Simulation summary

crystal, system, theory, remark, Eckart tunneling factor at the highest transition state (100 °C), Eckart tunneling factor at the highest transition state (200 °C), Eckart tunneling factor at the highest transition state (300 °C), Eckart tunneling factor at the highest transition state (400 °C)
gas-phase reaction HN(CH3)2 + cyclo[NHSiH2NHSiH2] → CH3N(CH3)SiH2NHSiH2NH2, second reactant: a molecular model of a silazane ring of two Si; surface modeled: silicon nitride, ωB97M-V//ωB97X-D3(BJ), -, 1.2, 1.1, 1.1, 1.1
ligand-exchange pathway from NbF₅ + SiCl₄ to NbClF₄ + SiCl₃F in the gas phase, -, ωB97M-V//ωB97X-D3(BJ), -, 1, 1, 1, 1
silyl-transfer reaction SiH₃N(CH₃)₂ + SiH₄ → CH₃N(CH₃)SiH₂SiH₃ + H₂ in the gas phase, -, ωB97M-V//ωB97X-D3(BJ), -, 3.1, 1.9, 1.5, 1.3
the gas-phase oxidative addition Ru(CO)3 + H2O → RuH(OH)(CO)3, -, ωB97M-V//ωB97X-D3(BJ), -, 1, 1, 1, 1
silyl-transfer reaction Zn(CH₃)₂ + Si₂H₆ → Zn(SiH₃)(CH₃) + SiH₃CH₃ in the gas phase, -, ωB97M-V//ωB97X-D3(BJ), -, 1, 1, 1, 1
gas-phase abstraction MoH2Cp2 + CH3 → MoHCp2 + CH4, -, ωB97M-V//ωB97X-D3(BJ), -, 1, 1, 1, 1
the gas-phase protolysis WCl5 + CH3CH(CH3)OH → W(CH3CH(CH3)O)Cl4 + HCl, -, ωB97M-V//ωB97X-D3(BJ), -, 1, 1, 1, 1
gas-phase reaction Ru(dmbd)(CO)2 + Si(OH)(NH2)3 → RuH(OSi(NH2)3)(dmbd)(CO)2, "second reactant: a molecular model of a silanol on nitride; surface modeled: silicon nitride; dmbd: 2,3-dimethylbutadiene", ωB97M-V//ωB97X-D3(BJ), -, 2.9, 1.9, 1.5, 1.3
silyl-transfer reaction WCl₅ + SiH₂Cl₂ → W(SiHCl₂)Cl₄ + HCl in the gas phase, -, ωB97M-V//ωB97X-D3(BJ), -, 1.7, 1.4, 1.3, 1.2
gas-phase reaction HfCpCl3 + Si(OCH3)(OSiH3)3 → Hf(CH3O)CpCl2 + SiCl(OSiH3)3, second reactant: a molecular model of a methoxy group; surface modeled: silica, ωB97M-V//ωB97X-D3(BJ), "another of the model's groups binds in the highest saddle, which may lie too low", 0.72, 0.75, 0.78, 0.80
gas-phase reaction Ru(C2H5)Cp(CO) + B(OH)(OSiH3)2 → RuH(OB(OSiH3)2)(C2H5)Cp(CO), second reactant: a molecular model of boron's hydroxyl; surface modeled: silica, ωB97M-V//ωB97X-D3(BJ), -, 2.4, 1.7, 1.4, 1.3
gas-phase ligand exchange Ru(EtCp)(dmpd) + AlH3 → RuH(EtCp) + AlH2(dmpd), "dmpd: 2,4-dimethylpentadienyl", ωB97M-V//ωB97X-D3(BJ), -, 1, 1, 1, 1
silyl-transfer reaction MoCl₄ + SiHCl₃ → Mo(SiCl₃)Cl₃ + HCl in the gas phase, -, ωB97M-V//ωB97X-D3(BJ) (ωB97X-V for some structures), -, 1.6, 1.3, 1.2, 1.2
the gas-phase silylation MoCl5 + SiH2Cl2 → Mo(SiHCl2)Cl4 + HCl, -, ωB97M-V//ωB97X-D3(BJ) (ωB97X-V for some structures), -, 1.3, 1.2, 1.1, 1.1
gas-phase reaction MoOF4 + SiCl(OSiH3)3 → MoOClF3 + SiF(OSiH3)3, second reactant: a molecular model of a chloride; surface modeled: silica, ωB97M-V//ωB97X-D3(BJ), -, 1, 1, 1, 1
the gas-phase reaction HF + Si(CH3)(OSiH3)3 → CH4 + SiF(OSiH3)3, second reactant: a molecular model of a methyl; surface modeled: a low-k organosilicate, ωB97M-V//ωB97X-D3(BJ), -, 1.5, 1.3, 1.2, 1.1